non-crystalline In-Ga oxide of metal composition In:Ga = 1:2, In atom (with a share of the trapped electrons; neighbours O at 2.15, 2.21, 2.22 and 2.33 Å; nearest metal Ga at 2.58 Å; 1.54 Å from the defect) at an O vacancy with one H 3.6 Å away (charge -1; as H on metal; the missing O was bonded to 1 In and 2 Ga; the metals nearest to the vacant site are In at 1.5 Å, Ga at 1.7 Å, In at 2.5 Å, Ga at 3.0 Å and Ga at 3.3 Å); DFT (r2SCAN) (remark: a learned potential made the glass; metals trap two of the electrons, and in HSE06 such forms are almost never as stable as charge +1); s-electron gain inside the atomic sphere vs. the same atom with no defect 0.13
rhodium silicide in P213, B20 structure, shear on the (001) plane in the [100] direction, all other stress components relaxed to zero; DFT (PBEsol); shear stress (true) at 1.4% applied shear strain 1.43 GPa; shear stress (true) at 3.5% applied shear strain 3.56 GPa; shear stress (true) at 7% applied shear strain 6.95 GPa; shear stress (true) at 10.5% applied shear strain 9.85 GPa; shear stress (true) at 14% applied shear strain 11.9 GPa; shear stress (true) at 15.8% applied shear strain 12.3 GPa
fluorinated monoclinic HfO2(-111) surface (18.3 F/nm²), In atom (bonded to 2 C, and to F of the surface) of intact adsorbed InMe3, surface concentration Γ = 0.76 nm⁻²; r²SCAN+rVV10 (remark: the surface is metastable, as it has a lower form; partly dissociated, with a bond stretched by over 18%; at best metastable, as a reacted form is lower; a bond of the surface opens); d_In-C 2.12 angstrom; In(adsorbate)-F(surface) bond distance 2.27 angstrom; height along the surface normal, measured from the adsorbate-free slab's topmost heavy atom 1.9 angstrom
amorphous indium gallium zinc oxide with an atomic ratio of In:Ga:Zn = 1:4:1, Ga atom (neighbours O at 1.81, 1.85 and 1.93 Å; H at 1.57 Å; nearest metal Ga at 3.08 Å; 1.57 Å from the defect) at an O vacancy holding one H (charge -1; as H on metal; the missing O was bonded to 2 Ga and 1 Zn; nearest metals Zn at 1.6 Å, Ga at 1.7 Å, Ga at 1.9 Å, Ga at 3.2 Å and Ga at 3.2 Å); LAK ΔSCF on r²SCAN geometries (remark: not checked against measurements; a learned potential made the glass; metals trap two of the electrons, and in HSE06 such forms are almost never as stable as charge +1; without the cell's charged background, about 0.2 eV higher per unit of positive charge); EB(Ga 2p) − ⟨EB(Ga 2p, defect-free film)⟩ -0.41 eV
adsorbed CH2CCHNH on θ-CuAl2(101) with mixed Al/Cu termination; rev-vdW-DF2; Bader charge on the adsorbate (net) -1.88 e; adsorption-induced work function shift Δφ for a surface area of 1.41 nm² per adsorbate -0.39 eV; ω_max of the adsorbate (harmonic) 3447 1/cm
initially bare amorphous InGaZnO4, after replacing 3.4 O per nm² by 2 F each, 1.16 nm² cell; r²SCAN+rVV10 (remark: a rebuilt layer, which a real surface needn't reach; from a provisional projection; one patch of a glass that a learned potential made); average Zn-O back-bond ICOHP after surface modification (unbroken bonds, surface Zn with 1 added F) -1.99 eV
amorphous indium gallium zinc oxide with an atomic ratio of In:Ga:Zn = 10:1:1, O atom (bonded to 3 In and 1 Ga; 3.21 Å from the defect) at an O vacancy (charge +2; the missing O was bonded to 2 In and 1 Ga; nearest metals Ga at 2.1 Å, In at 2.4 Å, In at 2.4 Å, Zn at 2.9 Å and In at 3.5 Å); HSE06 on r²SCAN geometries (remark: such values missed their lab check; a learned potential made the glass); electric quadrupole coupling constant C_Q of the O-17 nucleus -4.19 MHz
B1 lead sulfide, Y_Pb; hybrid DFT (HSE06) (remark: a further charge may be stable; this method missed its lab check); maximum stable charge state, q_max 1 e; minimum stable charge q_min 0.00 e
fifth transition state in the aqueous cleavage of the Si-N bond of Si(NH2)2-NH in the ring Si(NH2)2NH(SiH2NH)3 (a cluster model of silicon nitride) by HF with H3O⁺, 3 further explicit waters, etchant at 1 mol/L, its parts already together, associative path; at this point: Si-N breaks; B3LYP-D4/C-PCM; Si–N distance to the leaving group 2.888 angstrom; imaginary frequency (absolute value) 78 1/cm
amorphous HfO2 on amorphous SiO2, added O atom (bonded to 4 Hf at 2.02 to 2.59 Å; 2.8 Å into the amorphous HfO2 from the interface) at interstitial O (charge -2; 2.8 Å into the amorphous HfO2 from the interface) in a stack; r²SCAN ΔSCF on HSE06 geometries (remark: atoms' shifts narrowly missed their lab check; one small model of the interface; includes a wider rearrangement of the stack; atoms move off their sites); O 1s binding energy shift relative to the average inside the defect-free amorphous HfO2 -1.02 eV
amorphous indium gallium zinc oxide with an atomic ratio of In:Ga:Zn = 2:1:2, Zn atom (bonded to 4 O at 1.91 to 2.02 Å) (the 2nd highest in coupling of 3 such), quenched sample no. 6, free of defects; HSE06 on r²SCAN geometries (remark: such values missed their lab check; a learned potential made the glass); ⁶⁷Zn C_Q 15.9 MHz
bare hexagonal La2O3(0001) surface, surface O atom (bonded to 4 La; 0.9 Å below the adsorbate-free surface's top heavy atom; one of 3 alike) beside reacted hexafluorobutadiene (split into 3 × F (on La) and C4F3 (on La and O)), surface concentration Γ = 0.83 nm⁻²; r²SCAN+rVV10 (remark: other products may be lower); length of the shortest oxygen–lanthanum bond 2.33 angstrom; maximum O–La bond length 2.59 angstrom
amorphous In-Ga oxide (In:Ga = 2:1), In atom (bonded to 5 O; 2.90 Å from the defect) at an O vacancy (charge +2; the missing O was bonded to 1 In and 2 Ga; nearest metals Ga at 2.6 Å, In at 2.7 Å, In at 2.9 Å, Ga at 2.9 Å and Ga at 3.5 Å); LAK on r²SCAN geometries (remark: such values missed their lab check, which had only other elements; a learned potential made the glass; includes a lasting rearrangement of the glass; the sign means little, as η is near 1); ¹¹⁵In C_Q 220 MHz
tungsten in Pm-3n, diffusion of interstitial Ag; DFT (r2SCAN); silver Bader net charge in the minimum-energy state -0.89 e; μ(Ag) in the lowest-energy state 0 μB; relaxation volume Ω_rel of the lowest-energy state 23.4 Å3; closest Ag-W contact in the lowest-energy structure 2.36 angstrom
bare (10-10) facet of hexagonal wurtzite ZnO, N atom (in C2H6N; bonded to 2 C, and to 2 Zn of the surface) of the adsorbed product of the step SiH(NMe2)3 → SiH(NMe2)2* + NMe2*, surface concentration Γ = 0.75 nm⁻²; r²SCAN ΔSCF on r²SCAN+rVV10 geometries (remark: not checked against measurements; the product may have lower forms); shift in nitrogen 1s binding energy from that of nitrogen bonded to 2 C and Si in tris(dimethylamino)silane vapour -0.86 eV; ΔBE_initial(N 1s) vs. N bonded to 2 C and Si in SiH(NMe2)3(g) 0.92 eV; ΔEFS, final-state part of the N 1s CLS referenced to N bound to 2 C and Si in gaseous HSi(NMe2)3 -1.78 eV
zinc-blende GaAs in F-43m, Cl on As's site, net spin 0 μB at charge +2 and 1 μB at charge +1; DFT (r2SCAN) (remark: one charge is never the lowest (negative U); one charge would lose its carrier to a band; from an extrapolated curve; such values missed their lab check); E_rel (q = +1, from the q = +2 geometry) 0.14 eV; dimensionless Huang–Rhys coupling constant S for the defect relaxing in charge state +1 from its charge +2 geometry 12
a 5-atom Zn cluster on monolayer WS2, unreacted with the surface; rev-vdW-DF2 (remark: the same calculation in r2SCAN+rVV10 missed its lab check; a larger cell may hold a lower, longer shape); energy of the heaped or upright form relative to the flat-lying form 0.03 eV
gas-phase dissociation Ni(CO)3(NCMe) → Ni(CO)2(NCMe) + CO, NCMe: acetonitrile; B2GP-PLYP-D3(BJ)//ωB97X-D3(BJ) (remark: not checked against measurements); bond strength (BDE, 0 K) 1.73 eV
alpha-Al2O3 in R-3c, C on Al's site next to Cl on O's site, in its lowest form at each charge; hybrid DFT (HSE06) (remark: the supercell may bias an open shell's anisotropy; not checked against measurements); defect level E(+1/0) − Ev, hydrostatic strain with ΔV/V₀ = -1.5% 4.736 eV; defect level E(+1/0) − Ev, hydrostatic strain with ΔV/V₀ = +1.5% 4.675 eV; (+1/0) charge transition level above the VBM at -2% biaxial strain in the (001) plane 4.658 eV; (+1/0) charge transition level above the VBM at +2% biaxial strain in the (001) plane 4.492 eV; defect level E(+1/0) − Ev in the most stable orientation, uniaxially stressed along [100] to -1% strain 4.708 eV; defect level E(+1/0) − Ev in the most stable orientation, uniaxially stressed along [100] to +1% strain 4.669 eV
normal Si-Si bond with 2 extra H atoms near the interface of SiO2 on the (001) face of Si0.75Ge0.25 strained to Si, 1.6 Å from interface 1 on the Si0.75Ge0.25 side; hybrid DFT (HSE06) (remark: one site in one model; the defect moves or rebonds away from this site; its depth differs with its charge; this method missed its lab check); one third of the trace of the 73Ge hyperfine tensor A, atom with the most spin, charge state +1 -125.8 MHz
bare β-Si3N4(0001), band of the antisymmetric C-H stretch of CH3 bonded to Si (the higher in wavenumber of 2 such; 2 modes per cell) at the reacting site after the step SiMe3(NMe2) → SiMe3* + NMe2*, 1.5 nm² cell; rev-vdW-DF2 (remark: such values missed their lab check in r2SCAN+rVV10; the product may have lower forms); harmonic vibrational frequency (intensity-weighted average) 3104 1/cm
α-quartz GeO2 in P3121, Al on Ge's site next to Si on Ge's site, charge -1, atom: Si with 4 O at 1.59 to 1.65 Å, part of the defect; r²SCAN ΔSCF (remark: such values missed their lab check; the frozen core may make Si's shifts 10 to 20% too large); Si 2p XPS chemical shift vs. Si on the Ge site (q = 0) -0.99 eV; initial-state Si 2p binding-energy shift with respect to the Si_Ge defect with charge 0 -1.04 eV; final-state component of the Si 2p CLS (vs. Si_Ge with q = 0) 0.05 eV
HZO in Pc, Ti_Hf, net spin moment: 2 μB for charge +2, 1 μB for charge +1; DD-r²SCAN + one-dimensional multiphonon theory with HSE06 coupling (remark: the same atoms are lower as another defect; the host also self-traps holes; from an extrapolated curve; such values missed their lab check badly, and real capture can be far faster); direct MPE hole capture cross section at 300 K (initial charge +1) 1.3e-16 cm²
aqueous cleavage of the Si-O bond of Si(OH)2-O in the ring Si(OH)2O(SiH2O)2 (a cluster model of strained SiO2) by HO2⁻ (keeping its O-O bond), 1 M etchant, 3 more waters treated explicitly, associative channel; ωB97M-V/C-PCM//B3LYP-D4 (remark: this method missed its lab check); free energy of the pre-reaction complex with respect to the isolated reactants at 25 °C -27.8 kJ mol⁻¹; Gibbs free energy of the first transition state (Si-O bond formation) relative to the separated reactants at 25 °C 18.0 kJ mol⁻¹; Gibbs energy of the addition intermediate at 25 °C measured from the isolated reactants -8.9 kJ mol⁻¹; ΔG_TS2 relative to the free reactants (Si-O breaking, T = 25 °C) 22.2 kJ mol⁻¹; Gibbs free energy change from the separated reactants to the product complex at 25 °C -20.5 kJ mol⁻¹
atomic I adsorbed on Ir(111) precovered with 1.9 (EtCp) per nm², 1.61 nm² cell; optB88-vdW//rev-vdW-DF2 (remark: the same calculation in rev-vdW-DF2 missed its lab check on clean surfaces); adsorption energy E_ads (negative = bound) -2.81 eV
orthorhombic Pca2₁ Hf0.5Zr0.5O2, (101) thin film, in-plane biaxial strain -3%, one Hf16Zr16O64 quasirandom supercell, homogeneous ferroelectric switching along the Pbcm path in which O²⁻ penetrates the cation planes; HSE06 on r²SCAN+rVV10 geometries; computed energy band gap (at the transition state) 5.7 eV
extra Ge atom in organosilicate glass (SiCOH) with CH2 as a quarter of its bridges, εF = Eg/2, referenced to the VBM; r²SCAN+rVV10 on r²SCAN geometries (remark: not checked against measurements; the glass is a bond-switching model; no lower charge was tried); equilibrium charge state 0.00 e
the aqueous cleavage of the Ge-Si bond of Ge(OH)-Si at a corner of a ten-atom cage cut from silicon and capped with H, as on a (111) face, with Si elsewhere (a cluster model of SiGe) by water, 3 further explicit waters, in pure water, direct path with no adduct; ωB97M-V/C-PCM//B3LYP-D4 (remark: this method missed its lab check; ωB97M-V's barriers for Ge and SiGe are far above those from measured etch rates); maximum Gibbs energy rise from the reactants or any minimum to a later transition state at 25 °C 162.1 kJ mol⁻¹; log10 of the Eyring rate constant per bond (s⁻¹) in pure water at 25 °C -15.6
an extra Cl atom in amorphous Ir45Ta55, in one cell, at the most stable site, with nearby atoms Ta 2.41, Ta 2.43, Ta 2.44, Ta 2.55, Ta 2.67 Å away, without zero-point energy; PBEsol on rescaled r²SCAN geometries (remark: not checked against measurements; a site's energy may be too low, if the glass itself settled; a most stable site has a host atom moved to another place, and a lower one may have been missed; a learned potential made the glass); energy of solution per solute atom at the most favorable site with respect to gas-phase Cl2 0.69 eV
Pca2₁ ZrO2 with Sc on 6.25% and W on 3.12% of the cation sites, fully relaxed, single Zr29Sc2WO64 SQS; hybrid DFT (HSE06) (remark: not checked against measurements); Hill bulk modulus, BH 189 GPa; modulus of rigidity (Hill average) 104 GPa
MoF5* dissociation to MoF4* + F* on CO/Mo(110) with 10.7 CO species/nm², cell cross-section 1.12 nm^2; optB88-vdW//rev-vdW-DF2 (remark: the same calculation in rev-vdW-DF2 missed its lab check on clean surfaces' barriers; any barrier to entering the layer is left out); transition-state energy referenced to the vapour-phase reactant -1.15 eV
periodic bulk crystal of CuCl in F-43m, etch reaction CuCl(s) + H2(g) → CuH(g) + HCl(g); HSE06-D3(BJ)//r²SCAN+rVV10 (remark: only r2SCAN+rVV10 has a lab check's verdict); overall reaction energy, normalised to the number of atoms removed 3.60 eV